{"formula": "tetragonal PbO", "case": "+6.75% [100]/[001] shear strain", "xc": "optB86b-vdW", "remark": "doubtful", "directionally averaged hole effective mass (harmonic mean) [m_0]": 2.673}